Computed values

According to HSE, an atomically thin sheet of triclinic In2 S3 Si1 (space group P-1) (2 layers thick) has a calculated band-gap energy of 2.49 eV.

According to GGA-PBEsol, a Va_Se^0 center in monoclinic Ge3 Se2 Te1 Y6 (space group C2/m) (supercell of 36 atoms) has a density of electronic states g(E) within roughly 0.4 eV on either side of the Fermi level of 0.336 states/eV per atom.

According to r²SCAN+SOC, a Ti_Hf center in orthorhombic Hf1 Nb2 P1 (space group Cmcm) (substitution level 1/6) has an energy of substitution of 0.39 eV.

According to DD-r²SCANH, tetragonal Au1 O2 Po1 Rb5 (space group P4/mmm) has a calculated widest DOS gap near the Fermi level E_F of 3.408 eV and a calculated E_gap (HOMO-LUMO) of 3.408 eV.

According to r²SCAN+SOC, a Mo_Ti center in D022 titanium trialuminide (substitution level 1/9) has an energy of substitution of 0.15 eV.

According to HISS, the tetragonal Cd2 O1 Se1 (110) surface (space group I-42d) (slab thickness = 5.9 Å) has a calculated band-gap energy of 2.49 eV.

According to r²SCAN+SOC, a Va_S^0 center in tetragonal Cd5 S2 Se3 (space group I-4m2) (30-atom simulation cell, with respect to the elemental phases) (remark: doubtful: it includes the strain energy of another functional's geometry) has an E_form of 3.12 eV.

According to r²SCAN+SOC, a Si_Al center (next to 12 Al) in cubic Al7 Ni1 (space group Fm-3m) (substitution level 1/28) has an energy of substitution of 0.30 eV.

At the MACE-MPA-0 (machine-learned potential) level, a Hg_B center in zinc-blende boron nitride (substitution level 1/27) shows an energy of substitution of 11.84 eV.

At the SevenNet-l3i5 (machine-learned potential) level, triclinic Ag5 In2 Sn2 (space group P-1) (remark: doubtful: it relaxed to a cell whose proportions differ from the given one's by over 8%) shows an average volume per atom of 21.6 Å3/atom.

According to HSE03, the monoclinic Ba2 O6 Re1 Sr1 (010) surface (space group C2/m) (slab thickness = 11.9 Å) has a density of electronic states g(E) within roughly 0.2 eV on either side of the Fermi level of 0.431 states/eV per atom.

According to HSE, the orthorhombic Mg1 Se4 Te1 Zn4 (010) surface (space group Imm2) (slab thickness = 8.2 Å) has an ionization potential (IP) of 6.00 eV.